Calculated properties

crystal	symmetry	theory	result
Sr2Pd4Sn3Ge	P-4m2	DFT-r2SCAN	⟨q_Bader⟩(Sr) 1.43 e; ⟨q_Bader⟩(Pd) -0.83 e; ⟨q_Bader⟩(Sn) 0.20 e; ⟨q_Bader⟩(Ge) -0.12 e
Mg14GaSn	P4/mmm	DFT-r2SCAN	⟨q_Bader⟩(Mg) 0.51 e; ⟨q_Bader⟩(Ga) -3.56 e; ⟨q_Bader⟩(Sn) -3.52 e
SrCu₁₁	#141	DFT-r2SCAN	formation energy -0.01 eV atom⁻¹
Ag₄S₂F₃	#15	DFT-r2SCAN	DOS at EF 0.26 per eV per atom
Y3Rh4Zn4	Immm	DFT-r2SCAN	distance between the nearest rhodium and zinc atoms 2.53 Å; distance between the nearest yttrium and rhodium atoms 2.94 Å
Ba₂Mg₆Sn₃	#189	DFT-r2SCAN	product of resistivity and electron mean free path along the least favourable axis 85.6 ×10⁻¹⁶ Ω m²
NaLi2Bi	Fm-3m	DFT-r2SCAN	⟨q_Bader⟩(Na) 0.79 e; ⟨q_Bader⟩(Li) 0.86 e; ⟨q_Bader⟩(Bi) -2.51 e
SrGd₂O₄	#227	DFT-r2SCAN	⟨q_Bader⟩(Sr) 1.60 e; ⟨q_Bader⟩(Gd) 2.10 e; ⟨q_Bader⟩(O) -1.45 e
K₂BeSnS₄	#82	r2SCAN+rVV10	effective hole mass parallel to the ab plane 1.3 m_0; mh* along c 0.59 m_0
Y₆Al₂Sb	#71	DFT-r2SCAN	modulus of the Y atomic spin moment with SO coupling 0.22 μB
CaLa₅Zn₆	#65	DFT-r2SCAN	DOS at EF 0.90 per eV per atom
Sc₂HfNi₄Ge₄	#71	DFT-r2SCAN	intensity reflection coefficient at 450 nm 46 %; intensity reflection coefficient at 550 nm 51 %; intensity reflection coefficient at 633 nm 49 %; intensity reflection coefficient at 650 nm 48 %
Ta₂RhPt	#65	DFT-r2SCAN	Ta 5d PDOS at EF (states/eV/Ta atom) 0.84; Rh 4d PDOS at EF (states/eV/Rh atom) 0.34; Pt 5d PDOS at EF (states/eV/Pt atom) 0.20
HfNiPdZn	F-43m	DFT-r2SCAN	mean Bader basin volume V_Bader of Hf 12.8 Å3; mean Bader basin volume V_Bader of Ni 15.0 Å3; mean Bader basin volume V_Bader of Pd 18.8 Å3; mean Bader basin volume V_Bader of Zn 13.0 Å3
La4Mg3	I4/mmm	DFT-r2SCAN	DOS at EF 0.96 per eV per atom
CaLaFe₂O₆	#11	r2SCAN+U	net spin moment 0.40 μB per atom